Computed values

Formula & Symmetry & System & Functional & Remark & Result \\
\hline
Cd2ZnN2 & I4/mmm & +0.75% uniaxial strain along [110] & PET-OMAD-S (machine-learned potential) & - & volume 14.4 Å³ per atom \\
InGaS$_2$ & - & 2D sheet, in the unit cell of InGaSe$_2$ & PBE+D3(BJ) & doubtful & electron affinity 4.89 eV \\
Al$_2$InGaO$_6$ & R3, rhombohedral & uniaxial strain ε = +1.6% along [11$\bar{2}$0] & GLLB-SC & - & calculated smallest direct gap 5.378 eV \\
defect chalcopyrite HgGa$_2$Te$_4$ & I$\bar{4}$, tetragonal & - & MACE-MPA-0+D3(BJ) (machine-learned potential) & - & energy of formation -0.26 eV per atom \\